Within DFT (PBEsol), the (001) surface of MgNb2O5 [Cmcm] (14.7 Å film) is found to have a work function φ of 4.4 eV.